hydroxylated (-111) face of monoclinic-phase HfO2 bearing 2.3 terminal and 2.3 bridging OH groups per square nanometer, surface Hf atom (bonded to 6 O, and to Br of the adsorbate; 1.9 Å below the adsorbate-free surface's top heavy atom) beside intact adsorbed HBr, areal coverage of 0.76 per square nanometer; r²SCAN ΔSCF on r²SCAN+rVV10 geometries (remark: its lab check passed, but had no case like this; its calibration, in a metal, may not carry over; at best metastable, as a reacted form is lower; less sure for a transition metal in a compound); core-level Hf 4f7/2 binding energy (from the vacuum level of the adsorbate-free surface, calibrated to one measured line) 21.53 eV